gas-phase proton-transfer reaction Mo(NH2)F5 + NH3 → Mo(NH2)2F4 + HF | ωB97X-D3(BJ) | r(Mo–N) for the bond formed in the first product: 1.92 Å | Mayer bond order of the first product's new molybdenum–nitrogen bond: 1.33 | Hirshfeld charge q(Mo) in the first product: 1.01 e | length of the newly formed H–F bond in the second product: 0.93 Å | H–F Mayer bond order in the second product (new bond): 0.97